First-principles data

According to PBE, Zr2GeSi3N8 (C2/m) has a mean bond length at the Ge site for 6-fold coordination of 2.088 Å and a mean bond length at the Zr site for 6-fold coordination of 2.150 Å. According to r2SCAN, Sn2PbGeSi4O16 (Cm) has a mean bond length at the Ge site for 6-fold coordination of 1.906 Å and a mean bond length at the Pb site for 6-fold coordination of 2.101 Å. According to r2SCAN, Zr2GeSiO8 (P2/m) has a mean bond length at the Ge site for 6-fold coordination of 1.926 Å and a mean bond length at the Zr site for 6-fold coordination of 2.080 Å. According to PBEsol, SnGeSc2Sb2S8 (C222) has a mean bond length at the Ge site for 6-fold coordination of 2.670 Å.